DFT results

crystal & space group & system & method & remark & result \\
\hline
H-terminated Si(001)-(2×1) with rebonded SB steps & - & reaction Si2H6(g) + H* → Si2H5* + H2(g) (exchange with a surface group; the molecule's Si atom gives one of its own H atoms to the leaving group, and takes the surface's) at a surface Si atom that is rebonded to a step, A = 4.73 nm² per surface cell & r2SCAN+rVV10 & - & Si-Si internuclear distance across the new bond in the optimized product structure 2.35 angstrom; Si–H distance for the bond formed in the reaction, in the product 1.49 angstrom \\
polar orthorhombic (Pca21) ZrO2 with Ti on 9.38% of the cation sites & - & stress-free, one quasi-random Zr29Ti3O64 cell & r2SCAN+rVV10 & not checked against measurements & ⟨ε_∞⟩ 5.19 \\
InP & - & P interstitial, ground-state structure at each charge state q & DD-r2SCAN & - & ε(1-/0) − E_v 1.32 eV; pressure coefficient of the (0/-1) charge transition level with respect to the valence band edge 1 meV/GPa; d(E_C − E_T)/dp, 0/-1 level 87 meV/GPa \\
gaseous Fe(CO)3(PH3) & - & name: tricarbonyl(phosphine)iron & ωB97M-V//ωB97X-D3(BJ) & a ground state's spin is unsure & Fe 3d character of the orbital vacated on vertical ionization 62 %; C 2p character of the orbital vacated on vertical ionization 18 %; O 2p character of the orbital vacated on vertical ionization 14 %; rms radius of the hole orbital for vertical ionization 1.6 angstrom \\
surface reaction MoOF₃_ads → MoOF₂_ads + F_ads on Mo(110) with 10.7 × 10¹⁴ cm⁻² of preadsorbed O & - & in-plane cell area 1.12 nm² & RPBE//rev-vdW-DF2 & the layer rearranges into a higher form than its reference, and a lower one may exist; an adsorbed state may be short-lived; the layer has a lower arrangement that the search missed & reverse activation energy relative to the separately adsorbed products 1.25 eV \\
the reaction Rh(CH3NC(CH3)NCH2)(CO)2* → Rh(CO)2* + CH3NC(CH3)NCH2* on Rh(111) & - & - & harmonic transition-state theory on RPBE//rev-vdW-DF2 & - & log₁₀(k_−1/s⁻¹), reverse step, per site with θ = 1 for each reacting adsorbate, T = 300 °C 7.7 \\
α-AlF₃(01-12) with a single AlF₃ ad-unit & - & reaction AlI* + F* + SiI4(g) → AlI2* + SiFI3(g) at the added Al atom (originally bonded to 5 F), surface area of 1.92 nm² per cell & r2SCAN+rVV10 & not checked against measurements; a state may be metastable & ligand-uptake reaction energy 0.06 eV \\
reaction Al(acac)* → Al* + acac* on Al/Rh-terminated RhAl(110) & - & acac: acetylacetonate & rev-vdW-DF2 & the saddle has no imaginary mode on a rigid slab; the barrier may be too low, as DFT didn't follow the whole path; DFT didn't follow the whole path & transition-state Al–O bond length for the bond being broken 2.38 angstrom; Bader charge on the adsorbate in the transition state (net) -0.36 e; ZPE difference between transition state and initial state -0.08 eV \\
Sc₇P₃ & P6₃mc, No. 186 & - & RPBE//rev-vdW-DF2 & not checked against measurements & formation energy (from solid Sc and black phosphorus) -0.9 eV per atom \\
In₂O₃ in the amorphous state & - & In atom (bonded to 5 O; 3.07 Å from the defect) at interstitial H (charge -1; as H on metal; nearest metals In at 1.7 Å, In at 2.0 Å, In at 3.0 Å, In at 3.1 Å and In at 3.1 Å) & DFT (r2SCAN) & not checked against measurements; a learned potential made the glass; usually not the lowest form at this charge; includes a lasting rearrangement of the glass; without the cell's charged background, about 0.2 eV higher per unit of positive charge; with the core hole its sign may differ & initial-state indium 1s core-electron binding energy minus its mean value in the film without defects 0.04 eV; initial-state indium 1s core-electron binding energy minus that of the same atom without the defect 0.00 eV \\
previously adsorbate-free (110) face of rutile-structure TiO₂ loaded with 1.7 HF per square nanometer & - & surface area of 1.15 nm² per cell & r2SCAN+rVV10 & a rebuilt layer, which a real surface needn't reach; from a provisional projection; sensitive to the slab's thickness & ⟨ICOHP⟩ of F–Ti bonds, added F bound to 2 Ti -3.18 eV; avg. F-Ti bond order from ICOBI, added F on 2 Ti 0.37 \\
[Au(C₃H₄N₂)(H₂O)₃]³⁺ complex in water & - & square planar, singlet, ligand bound by 1 ring N, protonated at ring N; ligand, in any protonation state: imidazole & ωB97M-V/SMD//B3LYP-D4 with 12 explicit outer waters & - & net intrinsic atomic orbital charge of the outer-sphere water molecules 0.87 e \\
gaseous TaMe3 & - & name: trimethyltantalum & ωB97M-V//ωB97X-D3(BJ) & a ground state's spin is unsure; spin-contaminated & S–T gap E_triplet − E_singlet (without ZPVE) 0.10 eV \\
rhombohedral YOF & - & As interstitial & r2SCAN with HSE06 band edges & a lower state may be missing & ZPL position for hole capture by a center of charge -1 3.48 eV; reorganisation energy λ for hole capture by a centre of charge -1 1.25 eV; average phonon energy ⟨ħω⟩ for hole trapping at a defect of charge -1 45 meV; classical hole capture barrier from the configuration coordinate diagram (initial charge -1) 0.99 eV; emission bandwidth at room temperature for hole capture by a center of charge -1 0.67 eV \\
zinc-blende GaP & F-43m & Au on Ga's site, net spin 2 μB at charge 0 and 1 μB at charge -1 & DFT (r2SCAN) & the spin is unsure; such values missed their lab check & reorganisation energy λ for q = 0, starting at the q = -1 equilibrium geometry 0.11 eV; Huang–Rhys factor S for relaxation in charge state 0 from the geometry of charge state -1 7.2; effective phonon frequency ħΩ for charge state 0 in the 0/-1 configuration coordinate diagram 14 meV; reorganisation energy λ for q = -1, starting at the q = 0 equilibrium geometry 0.12 eV; Huang–Rhys factor S for relaxation in charge state -1 from the geometry of charge state 0 7.3; effective phonon frequency ħΩ for charge state -1 in the 0/-1 configuration coordinate diagram 14 meV \\
a-SiO₂ (4.1 OH/nm²) & - & MoO2Cl2 adsorbed on a full inhibitor layer of butyl(dimethylamino)dimethylsilane (bound by SiMe2(nBu)(NMe2) + H* → SiC6H15* + C2H7N; 2.1 per nm²), less one molecule per cell,, 1.45 nm² supercell, gas pressure 10 Pa & transition-state theory on r2SCAN+rVV10 & not checked against measurements; one patch of a glass that a learned potential made; the slab has a lower form; with estimated vibrations & log10(equilibrium coverage) of the molecularly adsorbed species at 400 °C, as a fraction of sites and with reactions neglected -8.2 \\
(110) facet of NiF₂ & - & reaction Ni* + 2 F* + 2 Al(CH3)3(g) → Ni vacancy + Ni(CH3)2(g) + 2 AlF(CH3)2(g) at a top Ni atom (originally bonded to 5 F), surface area of 1.20 nm² per cell & ωB97M-V//r2SCAN+rVV10 & r2SCAN+rVV10 missed its lab check on which materials etch; another spin state is close in energy & energy of the overall reaction per atom removed 4.11 eV \\
a-Al₂O₃ (7.2 F/nm²) & - & C atom (bonded to 3 H and C; one of 4 alike) of intact adsorbed SiH3(NiPr2), areal coverage of 0.90 per square nanometer & HSE06 ΔSCF on r2SCAN+rVV10 geometries & its lab check passed, but had no case like this; one small patch, and a learned potential made the glass; the surface is metastable, as it has a lower form; a bond of the surface opens & C 1s XPS peak position on a binding-energy scale zeroed at the adsorbate-free surface's vacuum level and calibrated with one measured line 291.23 eV \\
amorphous In-Ga-Zn oxide (In:Ga:Zn = 3:1:1) & - & O atom (bonded to 3 Ga; 3.51 Å from the defect) at interstitial H (charge -1; as H on metal; nearest metals Zn at 1.7 Å, In at 1.9 Å, Zn at 2.5 Å, Ga at 3.0 Å and In at 3.1 Å) & DFT (r2SCAN) & such values missed their lab check; a learned potential made the glass; usually not the lowest form at this charge & ¹⁷O C_Q 6.08 MHz; EFG asymmetry parameter η 0.09 \\
β-Si3N4(0001) with 6.0 NH2 and 6.0 NH per nm² & - & band of the antisymmetric N-C stretch of CH3 bonded to N (mixed with the rock of CH3 bonded to N; one mode per cell) at the reacting site after the step N-H* + HfCp(NMe2)3 → N-Hf(C5H5)(NMe2)2* + HNMe2, 1.5 nm² cell & r2SCAN+rVV10 & the product may have lower forms & average bond length for the stretching mode 1.449 angstrom; Cartesian interatomic force constant along the bond 20.2 eV/Å²; proportion of the band due to the named motion 54 % \\
[Fe(H₂O)₆]³⁺(aq) + H₂PO₂⁻(aq) ⇌ [Fe(H₂PO₂)(H₂O)₅]²⁺(aq) + H₂O & - & ligand, in any protonation state: hypophosphite & ωB97M-V/SMD//B3LYP-D4 with 12 explicit outer waters & this method missed its lab check; the method's mean absolute error on like measurements is 1.8 log units & log K for binding at 25 °C 3.5; Δ_rG° at 25 °C -19.9 kJ/mol \\
the reaction Mo(NH)Br* → Mo(HBr)N* on Mo/N-terminated β-Mo2N(001) & - & - & optB88-vdW//rev-vdW-DF2 & this method puts whole depositions too far uphill & ΔE of reaction with adsorbates at infinite separation 2.39 eV \\
H-covered Si(001)-2×1, with one Ge atom just under the site & - & reaction GeH4(g) + H* → GeH3* + H2(g) (exchange with a surface group; the molecule's Ge atom gives one of its own H atoms to the leaving group, and takes the surface's) at a surface Si atom, A = 2.36 nm² per surface cell & ωB97M-V//r2SCAN+rVV10 with a CCSD(T) cluster correction & not checked against measurements & adsorption energy before reaction (negative if bound) -0.26 eV; net reaction energy including product desorption, from separated reactants to separated products -0.29 eV; reaction energy ΔE, separated reactants → adsorbed products (before desorption) -0.36 eV; product desorption energy 0.07 eV \\
Si dangling bond (backed by two C and one N) with added H near the interface of nitrided SiO2 on 4H-SiC(11-20) & - & 0.7 Å into the 4H-SiC from interface 1 & DFT (r2SCAN) & one site in one model; a lower structure may be missing; the same calculation in HSE06 missed its lab check & detachment energy of hydrogen as a free atom, with the charge state staying at 0 3.97 eV; energy released on capture of an isolated hydrogen atom from vacuum (E_F − E_V = 0 in 4H-SiC) 3.06 eV; binding energy with respect to free atomic hydrogen for a mid-gap Fermi level in 4H-SiC (positive means favourable) 3.97 eV; binding energy relative to an isolated H atom with the Fermi level at the conduction band minimum of 4H-SiC (positive = bound) 3.73 eV \\